Computed values

Crystal & Symmetry & Method & Theoretical density [g/cm3] & Energy relative to competing phases [meV/atom] & E$_{coh}$ per atom [eV/atom] & Density of states at the Fermi level [per eV per atom] \\
\hline
TaO$_2$(CO$_2$)$_2$ & C2/m & r2SCAN+rVV10 & 4.31 & 312 & 6.25 & 0.09 \\